HexSH adsorbed on α-cristobalite SiO2(101) with 4.9 single silanols per nm², adsorbed as the whole molecule, 0.61 per square nanometre
functional: r2SCAN+rVV10
remark: this method missed its lab check
energy of adsorption, negative when adsorption is favorable: -0.82 eV